DFT-r2SCAN gives Hf3V8Mo in No. 156 a width of the hyperbolic region of 0.00 eV and a mean imaginary part of the interband dielectric function from 800 to 2500 nm of 55.
r2SCAN+rVV10 shifted to the HSE06 gap gives Cs3NaSe2 in No. 72 a refractive index extrapolated to infinite wavelength of 1.96, an ε∞ of 3.86, a refractive index at 589 nm of 2.07, a Δn(λ → ∞) of 0.047, a double refraction for 589 nm light of 0.071 and a reciprocal dispersive power of 11.
r2SCAN shifted to the HSE06 gap predicts that BiMnIn2S6 in P-1 has a refractive index extrapolated to infinite wavelength of 3.06, an ε∞ of 9.39, a refractive index at 589 nm of 3.11, a Δn(λ → ∞) of 0.286, a double refraction for 589 nm light of 0.502 and an absorption threshold for vertical transitions at α = 1 μm⁻¹ of 1.01 eV.
DFT-r2SCAN predicts that Nb6VGa in No. 200 has a Bader volume averaged over Nb sites of 17.6 Å3, a Bader volume averaged over V sites of 14.0 Å3 and a Bader volume averaged over Ga sites of 18.4 Å3.